According to DFT-HSE06, a neutral Ti vacancy (8-fold site) in Ti5Te8 (C2/m) (26-atom cell, Te-rich) (remark: doubtful: it includes the strain energy of another functional's geometry) has a defect formation energy of -1.05 eV. At the CAM-B3LYP level, Si_Ge^{0} (site 1 of 8) in ordered Sn0.4375Si0.0625Ge0.5 (P1) (periodic cell with 32 atoms) shows a computed widest gap near the Fermi level of 1.622 eV and a computed gap between filled and empty levels of 1.622 eV. According to DFT (LDA), S_Sn^{0} (site 3 of 3) in Sn3GeSSe7 (P3m1) (supercell size: 48 atoms, reference: pure elements) has a defect formation energy of 1.56 eV. At the SCAN level, RbCd4P2As (R-3m) (remark: doubtful: it includes the strain energy of another functional's geometry) shows an energy of formation of -0.28 eV per atom.